With DFT (r2SCAN), we obtain for CaCu3In2 (space group #63) a ⟨V_Bader⟩(Ca) of 14.8 Å³, a ⟨V_Bader⟩(Cu) of 18.3 Å³ and a ⟨V_Bader⟩(In) of 23.1 Å³. Calculations on MgTi5N6 (space group #12) with DFT (r2SCAN) yield a Fermi-level density of states of 0.34 per eV per atom.